- Y4PdIn [F-43m]: r2SCAN Y 4d contribution to N(EF) in states per eV per Y atom 1.04, Pd 4d contribution to N(EF) in states per eV per Pd atom 0.12, In 5s contribution to N(EF) in states per eV per In atom 0.019, In 5p contribution to N(EF) in states per eV per In atom 0.39
- trigonal MoTlCsBr6 [P-31c]: r²SCAN+U+rVV10 main component Vzz of the EFG tensor at Cs -4.87 ×10²¹ V/m², Cs quadrupolar asymmetry parameter ηQ 0.00, magnitude of CQ(Cs) 0.404 MHz, highest Cs NQR frequency 0.087 MHz, main component Vzz of the EFG tensor at Tl 6.39 ×10²¹ V/m², Tl quadrupolar asymmetry parameter ηQ 0.00